First-principles data

When an ordered monolayer of the thiol C12H23F3S (R-SH → RS* + ½ H2, R = 12,12,12-trifluorododecyl) on bare Cu(111) (3.64 molecules per nm², 1 per cell) is calculated with r2SCAN+rVV10 on rev-vdW-DF2 geometries (remark: this kind of calculation missed its lab check; without the metal adatoms that real thiolates bind; such changes were mostly too negative), the work function shift relative to the uncoated surface is 0.27 eV. When orthorhombic (oIII, Pca2_1) ZrO2 with 1.56% of its oxygen sites left vacant without charge compensation (single-domain (111)-oriented film, -2% biaxial strain, Zr32O63 supercell, axis 1 along the long axis, axis 3 along the polarization referenced to fluorite) is calculated with DFT (r2SCAN) (remark: not checked against measurements), the piezoelectric constant e33 is -2.13 C/m2, the piezoelectric constant e31 is -1.38 C/m2, the piezoelectric constant e32 is -2.00 C/m2, the piezoelectric constant e15 is -0.16 C/m2 and the piezoelectric constant e24 is 0.77 C/m2. We ran DFT (r2SCAN) on polar o-Hf0.5Zr0.5O2 with 9.38% of the cations replaced by Ca and 4.69% of the O sites left vacant as compensation (relaxed lattice parameters and positions (zero stress), one Zr15Hf14Ca3O61 SQS, no configurational averaging) (remark: not checked against measurements; the polar phase is strongly distorted; a more distorted form of the stress-free polar phase is lower; uncertain, as one strain is very soft) and found that its arithmetic mean of the Voigt and Reuss bulk moduli is 191 GPa and its GH is 68 GPa. When a Ga atom (neighbours O at 1.82, 1.88 and 1.90 Å; H at 1.55 Å; nearest metal Ga at 2.96 Å; 1.55 Å from the defect) at an O vacancy holding one H (charge 0; as H on metal; the missing O was bonded to 3 Ga; nearest metals Ga at 1.7 Å, Ga at 1.8 Å, Ga at 2.0 Å, Ga at 3.2 Å and Ga at 3.5 Å) in non-crystalline Ga-Zn oxide of metal composition Ga:Zn = 5:1 is calculated with HSE06 on r2SCAN geometries (remark: not checked against measurements; a learned potential made the glass; this method's Ga and In couplings were 30 to 70% too small in two measured radicals; the isotropic part lacks core polarization; this form is never the stable one in HSE06), the isotropic hyperfine coupling a_iso of gallium-69 is 137 MHz, the ⁶⁹Ga hyperfine tensor principal component with the smallest absolute value is 120 MHz, the intermediate-magnitude principal value of the ⁶⁹Ga hyperfine tensor is 124 MHz and the principal ⁶⁹Ga HFCC (largest in magnitude) is 168 MHz. When one impact of a neutral 5 eV Cl atom on 1L-MoS2 (incidence along the surface normal, impact parameters of 1.44 Å and 1.89 Å with respect to two first-layer S atoms, surface temperature 0 K, depth counted downward from the top host atom) is calculated with r2SCAN molecular dynamics (remark: one trajectory, not a mean), the distance from the impinging particle to its closest neighbor after 89.7 fs of simulation time is 2.56 angstrom, the distance from the impinging particle to its closest neighbor after 108.2 fs of simulation time is 2.75 angstrom, the distance from the impinging particle to its closest neighbor after 127.2 fs of simulation time is 3.14 angstrom and the distance from the impinging particle to its closest neighbor after 147.3 fs of simulation time is 3.78 angstrom. When gaseous Ru(acac)⁺ (triplet, cation of: (acetylacetonato)ruthenium) is calculated with r2SCAN-D4//ωB97X-D3(BJ), the quintet–triplet electronic energy gap (EQ − ET) is 0.38 eV. When RbCu4S3 (P4/mmm) (r2SCAN-relaxed structure) is calculated with hybrid DFT (HSE06), the ρλ along the a axis at constant λ is 22.0 ×10⁻¹⁶ Ω m², the c-axis ρ₀λ figure of merit in the constant-mean-free-path approximation is 115 ×10⁻¹⁶ Ω m² and the resistivity-mean free path product ρλ in the constant-λ approximation (from the orientationally averaged conductivity) is 30.2 ×10⁻¹⁶ Ω m². We ran DFT (PBEsol) on Sr7Au3 (P63mc) (r2SCAN-relaxed structure) and found that its ρλ along the a axis at constant λ is 43.4 ×10⁻¹⁶ Ω m², its c-axis ρ₀λ figure of merit in the constant-mean-free-path approximation is 39.2 ×10⁻¹⁶ Ω m² and its resistivity-mean free path product ρλ in the constant-λ approximation (from the orientationally averaged conductivity) is 41.9 ×10⁻¹⁶ Ω m².